DFT results

melt-quenched amorphous InGaZnO₄ (quench rate 3 K/ps), O atom (bonded to 1 In, 2 Ga and 1 Zn; 2.71 Å from the defect) at an O vacancy (charge 0; the missing O was bonded to 3 In and 1 Zn; nearest metals In at 1.4 Å, In at 2.0 Å, In at 2.7 Å, Zn at 2.7 Å and Ga at 3.1 Å) / DFT (r2SCAN) (remark: such values missed their lab check; a learned potential made the glass; it may ionize in a larger cell) / C_Q(¹⁷O) 2.97 MHz / electric-field-gradient (EFG) asymmetry η 0.37